Relaxed structures from a DFT study of these cases:
- bis(cyclopentadienyl)dimethylhafnium adsorbed on a full inhibitor layer of butanal (bound by butanal → C4H7O* + ½ H2; 3.8 per nm²) on bare Ru(0001)
- the reaction [C4H7O]* + HfCp2Me2 → Me* + [C4H7O]Hf(C5H5)2Me* (HfCp2Me2 = bis(cyclopentadienyl)dimethylhafnium) at a full inhibitor layer of butanal (bound by butanal → C4H7O* + ½ H2; 3.8 per nm²) on bare Ru(0001)
- the reaction HfCp2Me2 → C12H15Hf* + H* (by C-H scission; HfCp2Me2 = bis(cyclopentadienyl)dimethylhafnium) at a full inhibitor layer of butanal (bound by butanal → C4H7O* + ½ H2; 3.8 per nm²) on bare Ru(0001)
- bis(cyclopentadienyl)dimethylhafnium adsorbed on a full inhibitor layer of butanal (bound by butanal → C4H7O* + ½ H2; 3.8 per nm²), less one molecule per cell, on bare Ru(0001)
- the reaction [C4H7O]* + HfCp2Me2 → Me* + [C4H7O]Hf(C5H5)2Me* (HfCp2Me2 = bis(cyclopentadienyl)dimethylhafnium) at a full inhibitor layer of butanal (bound by butanal → C4H7O* + ½ H2; 3.8 per nm²), less one molecule per cell, on bare Ru(0001)
- the reaction HfCp2Me2 → C12H15Hf* + H* (by C-H scission; HfCp2Me2 = bis(cyclopentadienyl)dimethylhafnium) at a full inhibitor layer of butanal (bound by butanal → C4H7O* + ½ H2; 3.8 per nm²), less one molecule per cell, on bare Ru(0001)

They can include metastable forms and reference structures, such as a clean host or a free molecule. Learned potentials proposed many of the starting structures, and made any amorphous part.

A slab (C32H51HfO5Ru100), relaxed in r2SCAN+rVV10 with the first 50 atoms held:
189
Lattice="13.485 0 0 -6.7425 11.6784 0 0 0 27.5" pbc="T T F"
Ru 0 1.557 6
Ru 2.697 1.557 6
Ru 5.394 1.557 6
Ru 8.091 1.557 6
Ru 10.788 1.557 6
Ru -1.349 3.893 6
Ru 1.348 3.893 6
Ru 4.045 3.893 6
Ru 6.742 3.893 6
Ru 9.439 3.893 6
Ru -2.697 6.229 6
Ru 0 6.229 6
Ru 2.697 6.229 6
Ru 5.394 6.229 6
Ru 8.091 6.229 6
Ru -4.046 8.564 6
Ru -1.349 8.564 6
Ru 1.348 8.564 6
Ru 4.045 8.564 6
Ru 6.742 8.564 6
Ru -5.394 10.9 6
Ru -2.697 10.9 6
Ru 0 10.9 6
Ru 2.697 10.9 6
Ru 5.394 10.9 6
Ru 1.348 0.779 8.126
Ru 4.045 0.779 8.126
Ru 6.742 0.779 8.126
Ru 9.439 0.779 8.126
Ru 12.136 0.779 8.126
Ru 0 3.114 8.126
Ru 2.697 3.114 8.126
Ru 5.394 3.114 8.126
Ru 8.091 3.114 8.126
Ru 10.788 3.114 8.126
Ru -1.349 5.45 8.126
Ru 1.348 5.45 8.126
Ru 4.045 5.45 8.126
Ru 6.742 5.45 8.126
Ru 9.439 5.45 8.126
Ru -2.697 7.786 8.126
Ru 0 7.786 8.126
Ru 2.697 7.786 8.126
Ru 5.394 7.786 8.126
Ru 8.091 7.786 8.126
Ru -4.046 10.121 8.126
Ru -1.349 10.121 8.126
Ru 1.348 10.121 8.126
Ru 4.045 10.121 8.126
Ru 6.742 10.121 8.126
Ru 8.09 1.559 10.245
Ru 10.802 1.55 10.229
Ru 1.35 3.89 10.239
Ru 9.438 3.884 10.249
Ru 2.685 6.24 10.236
Ru 5.393 6.231 10.243
Ru 8.095 6.235 10.246
Ru 6.737 8.538 10.229
Ru -1.352 8.573 10.231
Ru 4.04 8.554 10.23
Ru -5.398 10.911 10.24
Ru 2.709 10.889 10.245
Ru 5.398 1.549 10.252
Ru -0.003 1.561 10.263
Ru 2.712 1.551 10.257
Ru -1.351 3.88 10.268
Ru 4.034 3.871 10.257
Ru 6.742 3.887 10.265
Ru -2.706 6.236 10.255
Ru 0 6.215 10.259
Ru -4.051 8.559 10.273
Ru 1.351 8.553 10.258
Ru -2.677 10.92 10.275
Ru -0.005 10.908 10.25
Ru 5.385 10.901 10.262
Ru 1.346 0.768 12.264
Ru 6.749 0.802 12.292
Ru 12.161 0.751 12.29
Ru 2.676 3.093 12.302
Ru 5.38 3.148 12.305
Ru 8.156 3.132 12.319
Ru 10.725 3.111 12.315
Ru -1.383 5.43 12.27
Ru 1.346 5.439 12.335
Ru 4.063 5.436 12.289
Ru 6.719 5.418 12.305
Ru 9.409 5.483 12.273
Ru 0.009 7.763 12.305
Ru 2.676 7.775 12.282
Ru 8.064 7.822 12.338
Ru -4.034 10.147 12.27
Ru -1.311 10.106 12.324
Ru 1.376 10.098 12.275
Ru 4.052 10.083 12.306
Ru 6.779 10.113 12.289
Ru 9.397 0.728 12.356
Ru -0.024 3.077 12.382
Ru -2.695 7.742 12.37
Ru 5.35 7.78 12.4
Ru 4.046 0.798 12.523
C 5.356 4.693 13.981
O 9.452 2.866 14.131
O 7.291 8.972 14.075
H -0.356 7.778 14.225
C -1.375 8.336 14.174
C 8.432 0.65 14.337
C 0.991 3.782 14.331
C 6.205 8.195 14.343
O -1.315 9.641 14.343
H 4.819 9.809 14.343
H -3.663 10.11 14.287
H 7.444 1.152 14.413
C 9.555 1.535 14.376
H 5.338 3.686 14.441
O 1.112 5.098 14.356
H 4.458 5.237 14.363
H 6.246 5.224 14.387
C 4.864 8.693 14.359
H 1.244 10.198 14.379
H 1.941 3.205 14.463
H -1.429 5.676 14.451
C -2.503 7.529 14.536
C 3.328 0.584 14.604
C -0.23 3.082 14.566
H 12.543 1.044 14.728
H -5.151 11.012 14.679
H -1.064 3.724 14.84
C 4.702 0.801 14.855
H 10.439 1.237 14.941
H 2.723 1.436 14.901
H -3.14 5.501 14.896
H 6.434 7.312 14.946
C -4.085 10.941 14.906
H -1.372 11.626 14.888
C -2.255 6.134 15.042
H -3.308 8.063 15.037
H 2.841 8.215 14.954
H 2.819 10.659 15.024
C 1.772 10.97 14.994
H 0.715 1.261 15.199
C -0.267 1.741 15.258
H 7.63 3.758 15.28
H 4.014 6.979 15.323
C 3.869 8.063 15.312
O 5.15 1.87 15.543
H 2.973 4.588 15.867
C 7.472 3.787 16.348
C -3.913 10.476 16.353
C 1.14 10.865 16.378
H 0.124 11.262 16.379
C -1.819 6.097 16.507
H -4.499 9.573 16.536
H -0.89 6.653 16.646
H -2.864 10.271 16.573
C -0.726 1.862 16.711
H 2.252 2.134 16.728
H 6.479 5.755 16.691
C 4.019 8.613 16.731
H 1.09 9.821 16.695
H 11.743 2.265 16.757
C 3.167 4.166 16.843
H -1.657 5.071 16.843
H 3.897 9.699 16.752
H 8.285 1.829 16.977
H -4.264 11.253 17.041
C 6.861 4.827 17.09
H -2.589 6.545 17.142
H 5.014 8.39 17.126
H 1.726 11.412 17.12
H 12.762 0.889 17.209
C 7.833 2.769 17.247
H -0.078 2.539 17.273
C 2.765 2.887 17.303
Hf 5.294 2.885 17.263
H 3.274 8.181 17.403
C 3.811 4.825 17.912
H 4.228 5.82 17.879
H 4.649 0.332 18.227
H 6.404 0.504 18.33
C 5.457 1.017 18.507
C 6.892 4.461 18.46
C 3.168 2.757 18.646
C 7.471 3.182 18.555
C 3.823 3.951 19.024
H 3.017 1.893 19.272
H 6.512 5.049 19.281
H 7.609 2.612 19.46
H 5.378 1.18 19.586
H 4.253 4.155 19.992

A slab (C32H51HfO5Ru100), relaxed in r2SCAN+rVV10 with the first 50 atoms held:
189
Lattice="13.485 0 0 -6.7425 11.6784 0 0 0 27.5" pbc="T T F"
Ru 0 1.557 6
Ru 2.697 1.557 6
Ru 5.394 1.557 6
Ru 8.091 1.557 6
Ru 10.788 1.557 6
Ru -1.349 3.893 6
Ru 1.348 3.893 6
Ru 4.045 3.893 6
Ru 6.742 3.893 6
Ru 9.439 3.893 6
Ru -2.697 6.229 6
Ru 0 6.229 6
Ru 2.697 6.229 6
Ru 5.394 6.229 6
Ru 8.091 6.229 6
Ru -4.046 8.564 6
Ru -1.349 8.564 6
Ru 1.348 8.564 6
Ru 4.045 8.564 6
Ru 6.742 8.564 6
Ru -5.394 10.9 6
Ru -2.697 10.9 6
Ru 0 10.9 6
Ru 2.697 10.9 6
Ru 5.394 10.9 6
Ru 1.348 0.779 8.126
Ru 4.045 0.779 8.126
Ru 6.742 0.779 8.126
Ru 9.439 0.779 8.126
Ru 12.136 0.779 8.126
Ru 0 3.114 8.126
Ru 2.697 3.114 8.126
Ru 5.394 3.114 8.126
Ru 8.091 3.114 8.126
Ru 10.788 3.114 8.126
Ru -1.349 5.45 8.126
Ru 1.348 5.45 8.126
Ru 4.045 5.45 8.126
Ru 6.742 5.45 8.126
Ru 9.439 5.45 8.126
Ru -2.697 7.786 8.126
Ru 0 7.786 8.126
Ru 2.697 7.786 8.126
Ru 5.394 7.786 8.126
Ru 8.091 7.786 8.126
Ru -4.046 10.121 8.126
Ru -1.349 10.121 8.126
Ru 1.348 10.121 8.126
Ru 4.045 10.121 8.126
Ru 6.742 10.121 8.126
Ru 10.801 1.549 10.231
Ru 2.706 1.554 10.246
Ru 8.087 1.559 10.245
Ru 1.358 3.883 10.238
Ru -0.004 6.215 10.24
Ru 2.693 6.234 10.244
Ru 5.395 6.228 10.242
Ru 8.099 6.237 10.249
Ru 6.736 8.537 10.23
Ru -1.354 8.574 10.233
Ru 4.038 8.554 10.225
Ru -5.395 10.907 10.24
Ru 2.708 10.886 10.245
Ru 0.001 1.547 10.251
Ru 5.395 1.546 10.257
Ru -1.352 3.881 10.267
Ru 4.033 3.875 10.259
Ru 6.742 3.888 10.262
Ru 9.434 3.888 10.259
Ru -2.696 6.226 10.272
Ru 1.349 8.55 10.26
Ru -4.048 8.558 10.272
Ru -2.675 10.918 10.275
Ru -0.008 10.908 10.253
Ru 5.382 10.9 10.261
Ru 12.161 0.743 12.283
Ru 1.35 0.786 12.267
Ru 6.75 0.794 12.297
Ru 2.68 3.1 12.293
Ru 8.154 3.126 12.317
Ru 10.729 3.117 12.308
Ru 5.374 3.154 12.305
Ru -1.287 5.431 12.298
Ru 4.059 5.428 12.304
Ru 6.727 5.421 12.301
Ru 1.307 5.456 12.32
Ru 9.419 5.476 12.291
Ru 0.001 7.779 12.28
Ru 2.673 7.767 12.285
Ru 8.06 7.833 12.329
Ru -1.329 10.097 12.34
Ru 1.367 10.091 12.281
Ru 4.05 10.082 12.308
Ru 6.775 10.113 12.284
Ru -4.039 10.153 12.265
Ru 9.398 0.73 12.352
Ru -0.042 3.049 12.399
Ru -2.708 7.748 12.373
Ru 5.343 7.78 12.398
Ru 4.041 0.818 12.523
C 5.389 4.705 13.98
O 9.33 2.846 14.142
O 0.061 5.294 14.107
O 7.285 8.986 14.075
C 8.346 0.612 14.298
C 6.196 8.21 14.336
C -1.598 8.314 14.306
C 4.852 8.71 14.342
O -1.436 9.632 14.347
H 4.81 9.829 14.32
H -3.831 10.302 14.315
H 7.346 1.104 14.364
C 9.449 1.52 14.383
H 5.372 3.701 14.447
C 0.262 3.984 14.389
H 6.3 5.228 14.361
H 4.513 5.268 14.381
H -0.672 7.697 14.444
H 1.188 10.146 14.35
C -0.784 3.039 14.503
C 3.223 0.755 14.585
H -1.792 3.455 14.577
C -2.852 7.676 14.556
H -5.315 11.241 14.614
H 9.707 5.735 14.739
C 4.61 0.843 14.845
H 2.67 1.658 14.841
H 12.414 0.935 14.919
H 1.216 3.76 14.865
H 6.417 7.331 14.948
H 2.829 8.253 14.95
H -3.648 8.357 14.85
C -4.262 11.151 14.899
H -1.569 11.596 14.918
H 10.319 1.232 14.975
H -2.042 5.752 15.041
H 2.742 10.646 15.024
C 1.691 10.938 14.965
C -2.96 6.319 15.207
H 0.511 1.545 15.309
C -0.552 1.808 15.346
H 7.652 3.777 15.312
H 3.994 7.011 15.318
C 3.857 8.095 15.304
O 5.167 1.871 15.524
H 3.013 4.274 15.553
C 1.027 10.832 16.335
H 0.011 11.226 16.313
C 7.48 3.779 16.378
C -4.17 10.701 16.357
H -4.768 9.799 16.51
C 3.142 4.058 16.605
H -3.135 10.487 16.631
C -3.249 6.427 16.704
C 4.02 8.657 16.718
H 3.905 9.744 16.728
H 0.973 9.788 16.651
C -0.996 2.025 16.792
H 2.246 2.031 16.842
H 11.428 2.288 16.839
H 6.563 5.77 16.769
H 9.309 6.979 16.883
H 8.223 1.776 16.954
H -4.551 11.476 17.028
C 6.9 4.816 17.145
H 5.017 8.433 17.108
H 1.595 11.381 17.09
C 7.8 2.722 17.249
H -0.433 2.843 17.247
Hf 5.274 2.905 17.234
H 10.127 5.437 17.154
H -2.44 6.956 17.214
C 2.742 2.881 17.28
H 4.193 5.876 17.339
H 12.644 1.126 17.394
H 3.278 8.237 17.401
C 3.782 4.899 17.541
H 4.438 0.433 18.263
H 6.205 0.472 18.316
C 5.303 1.057 18.514
C 6.899 4.406 18.502
C 3.137 2.995 18.629
C 7.437 3.106 18.564
C 3.781 4.238 18.794
H 6.537 4.985 19.337
H 2.985 2.253 19.395
H 7.547 2.505 19.453
H 5.267 1.235 19.593
H 4.188 4.621 19.716
